{"formula": "C₂Co₃Mg₂Ni₃", "sg": "P-4m2", "case": "+1.5% isotropic strain within the (001) plane", "xc": "MACE-MPA-0 (machine-learned potential)", "mean atomic volume [Å^3/atom]": 11.1}